First-principles data

* monoclinic CrTaSe5 [P21/m]: r²SCAN+rVV10 mean atomic volume 21.6 A^3/atom
* tetragonal Sc5Ir4Pd [P4/mmm]: DFT (r2SCAN) mean atomic volume 16.8 A^3/atom